First-principles data

Compound, Symmetry, Theory, Volume [Å³/atom]
Cd3Sc3P3SeS2, Cm, BEEF-vdW, 26.9